GGA-PBEsol predicts that Pb4SnS2Se3 in R-3m (+2% biaxial strain in the (0001) plane, other dimensions held) has a calculated bandgap of 0.00 eV. r²SCAN gives V5RuSi2 (vanadium ruthenium silicide) in P-4m2 a D(E) averaged from about 0.2 eV below to about 0.2 eV above E_F of 0.491 states/eV per atom. MACE-MPA-0 (machine-learned potential) predicts that Al3SiCP2N in Pm has a bulk modulus K of 119 GPa. GGA-PBEsol predicts that La2S2HF in P-6m2 (on the lattice of La2Se2HF) has a bulk modulus K of 65 GPa. RS-DDH+SOC gives C4H6O2Se2 in P-1 a calculated bandgap of 3.77 eV. HSE gives TiW2Al5 in P4/mmm (+0.5% uniaxial strain along [110]) a D(E) averaged from about 0.2 eV below to about 0.2 eV above E_F of 0.331 states/eV per atom. PET-OMAD-S (machine-learned potential) gives TaZn7 intermetallic in Fm-3m (-1.5% uniaxial strain along [111]) a V/N of 14.4 A^3/atom. HSE gives ordered HfPtS1.5Se2.5 in Pm a calculated bandgap of 0.88 eV. SevenNet-l3i5 (machine-learned potential) gives Li2CaMgBr6 in R3 an enthalpy of formation of -1.73 eV atom⁻¹. r²SCAN predicts that ordered Mg0.375Hg0.125Zn0.5S in P3m1 has a directionally averaged hole effective mass (harmonic mean) of 0.613 m0. GGA-PBEsol gives Ca2AlNbO6 in C2/m a directionally averaged hole effective mass (harmonic mean) of 1.894 m0. GGA-PBEsol predicts that Li2YScSe4 in P2/m (remark: doubtful) has an electron band mass of 0.48 m0. In experiments on CdGa2O4 (Fd-3m), the formation enthalpy is -324.1 kcal/mol, or -2.008 eV/atom (298 K). WC gives CdGa2O4 in R3m (remark: doubtful: it includes the strain energy of another functional's geometry) an enthalpy of formation of -1.71 eV atom⁻¹. HSE predicts that Y2ScZn6Al6 intermetallic in Fmmm (-2.4% uniaxial strain along [001]) has a D(E) averaged from about 0.4 eV below to about 0.4 eV above E_F of 0.214 states/eV per atom, a total energy per atom referenced to zero strain of 5.437 meV/atom and a uniaxial stress (tension positive) of -4.115 GPa. GGA-PBEsol gives Ga7P3As3Sb in Imm2 a V/N of 22.3 A^3/atom. HSE gives BaPdO3 (barium palladium oxide) in P6_3mc a mass density of 6.405 g/cm3, an average nearest-neighbor distance of 2.138 Å, a unit cell dimension a of 5.736 Å, a c-axis length of 5.309 Å and a ⟨d_NN⟩ (Ba site, 3-fold coordination) of 2.745 Å.